Task: estimate the hybrid DFT (HSE06) result for the (001) surface plane of KCu2(SO4)2(OH)2 (space group C2/m) (top layer half a plane of KO2, then S, from the bulk band edges).
Answer: E_vac − E_VBM 8.10 eV

Q: What does hybrid DFT (HSE06) give for C on As's site next to Mg on Ga's site in zinc-blende GaAs (space group F-43m) (remark: shallow levels aren't counted)?
A: The only stable defect charge is -2 e.

Q: What does DFT (r2SCAN) give for a neutral oxygen monovacancy (V_O) in Ba4BiSbO8 (space group Cmmm) (Wyckoff position 8o (0.26, 0, 0.27), under O-rich conditions) (remark: Another defect let the crystal relax to a form that is 3 meV per atom lower, so the crystal is unstable at 0 K)?
A: The ΔEf is 3.59 eV.

Q: What does r2SCAN with HSE06 band edges give for the silicon self-interstitial (Si_i) in beta-Si3N4 (remark: further charges may be stable)?
A: The luminescence band width at 300 K for capture of an electron by the defect with charge +2 is 0.55 eV.